Calculated properties

C on Si's site in Si2ON2 (Cmc21) was studied in DFT-HSE06 (remark: this charge state isn't settled), where its dNN(C–N) at q = -4 equals 1.50 Å and its C displacement from the ideal lattice site, charge state -4 equals 1.33 Å.